Computed values

With optB86b-vdW, we obtain for a bilayer of α-In2Se3-type Ga2Se3 (fourfold side down) on α-In2Se3-type Ga2Se3 (fourfold side up) in AcBbA AcCbA stacking (stacking written from the bottom layer up, anion sites capitalized) (remark: not checked against measurements; sensitive to the choice of valence shells) an energy relative to AcBbA BaAcB stacking of 73.11 meV per unit cell and an interlayer separation measured between the facing planes of atoms of 3.878 Å.